Simulation summary

Q: What does DFT-r2SCAN give for ZrIrGe in Pnma?
A: The G-modulus is 98 GPa and the modulus of elasticity is 252 GPa.

Q: What does DFT-r2SCAN give for GaMgLi2 in F-43m, #216?
A: The G-modulus is 27 GPa and the modulus of elasticity is 65 GPa.

Q: What does DFT-r2SCAN give for Y8CN3 in R-3m?
A: The G-modulus is 28 GPa and the modulus of elasticity is 74 GPa.

Task: estimate the DFT-r2SCAN result for MgCdZn2S4 in I-4.
Answer: G-modulus 26 GPa and modulus of elasticity 68 GPa

Q: What does DFT-r2SCAN give for Ni5Lu2B4 in C2/m, #12?
A: The G-modulus is 84 GPa and the modulus of elasticity is 217 GPa.

Task: estimate the DFT-r2SCAN result for Rh2YSi2 in I4/mmm, #139.
Answer: G-modulus 96 GPa and modulus of elasticity 242 GPa

Task: estimate the DFT-r2SCAN result for BaNi2Si2 in Cmcm.
Answer: G-modulus 40 GPa and modulus of elasticity 102 GPa

Task: estimate the DFT-r2SCAN result for CoFe3B4 in Pm, #6.
Answer: G-modulus 159 GPa and modulus of elasticity 391 GPa

Q: What does DFT-r2SCAN give for CrSi2-type TaGe2?
A: The G-modulus is 117 GPa and the modulus of elasticity is 284 GPa.

Q: What does DFT-r2SCAN give for CsCl-type TcTi?
A: The G-modulus is 74 GPa and the modulus of elasticity is 199 GPa.

Task: estimate the DFT-r2SCAN result for TiScAs in P4/nmm, #129.
Answer: G-modulus 69 GPa and modulus of elasticity 172 GPa

Task: estimate the DFT-r2SCAN result for Al2Ca3As4 in C2/c, #15.
Answer: G-modulus 34 GPa and modulus of elasticity 85 GPa